| crystal | space group | system | theory | remark | result |
|---|---|---|---|---|---|
| In5As2Sb3 | R-3m | - | PBEsol | - | density of states within about 0.2 eV of the Fermi level 0.557 states/eV per atom; shear modulus (Hill average) 21.72 GPa; Young's modulus (Hill average) 58.28 GPa; elastic constant C11 89.92 GPa; elastic constant C12 39.77 GPa; elastic constant C13 53.54 GPa |
| Sn4SSe7 | Cm | - | rVV10 | doubtful: the gap is so narrow that the bands may be inverted | mean electron effective mass 0.26 electron masses |
| Mn3Al10 | P63/mmc | Co substituting for Mn, 1 in 6 | r2SCAN | - | substitution energy -0.39 eV |
| thortveitite-type In₂Ge₂O₇ | - | Cu_Ge, 1 in 6 | r2SCAN+rVV10 | - | substitution energy 6.53 eV |